DFT results

Calculations on CuGaCl4 (P-42c, tetragonal) with r2SCAN yield a largest linear electro-optic coefficient of 3.43 pm/V, a maximum n³r of 19.7 pm/V and a largest n³r divided by the dielectric constant along the field of 4.33 pm/V.
Calculations on CdAl4As4S (R3m, rhombohedral) with r2SCAN yield a largest linear electro-optic coefficient of 1.66 pm/V, a maximum n³r of 35.1 pm/V and a largest n³r divided by the dielectric constant along the field of 3.47 pm/V.
Calculations on La4Cu4O4Se3S (P4mm, tetragonal) with r2SCAN yield a largest linear electro-optic coefficient of 0.61 pm/V, a maximum n³r of 10.8 pm/V and a largest n³r divided by the dielectric constant along the field of 0.51 pm/V.
With r2SCAN and r2SCAN+rVV10, we obtain for HgP2 (R3m) a largest linear electro-optic coefficient of 5.28 pm/V, a maximum n³r of 401 pm/V and a largest n³r divided by the dielectric constant along the field of 22.6 pm/V.